Simulation summary

1. costibite CoSbS (Pmn21): PBEsol density of states within about 0.2 eV of the Fermi level 0.189 states/eV per atom
2. Al3Ag (Pm-3m), (111) surface, 9.4 Å film: RPBE+D3 (remark: doubtful) density of states within about 0.2 eV of the Fermi level 0.360 states/eV per atom
3. CoB (Pnma): r2SCAN (remark: doubtful: the average over energy may be far from the value at the Fermi level itself, and can even change the other way) density of states within about 0.4 eV of the Fermi level 0.278 states/eV per atom
4. WC-type vanadium nitride(11-20) (P-6m2), d_slab = 6.8 Å: MACE-MPA-0 (machine-learned potential) surface energy 2.11 J/m2
5. monoclinic Y3Ga2InN6 (Cm): PET-MAD-S 1.6 (machine-learned potential) highest zone-centre vibration of the computed cell 637.1 cm⁻¹
6. orthorhombic Ba2HgBi2 (Ibam): MACE-MPA-0 (machine-learned potential) shear modulus (Hill average) 11.03 GPa, Young's modulus (Hill average) 28.56 GPa, Poisson's ratio (Hill average) 0.294, longitudinal speed of sound in a polycrystal 2.297 km/s, transverse speed of sound in a polycrystal 1.240 km/s, elastic Debye temperature 119.2 K
7. monoclinic PtNiSi2 (Pm): PBEsol density of states within about 0.4 eV of the Fermi level 0.296 states/eV per atom
8. RbO3Br (R3m), (11-20) surface, 9.2 Å film: r²SCAN+D3(BJ)-ATM surface energy 0.29 J/m2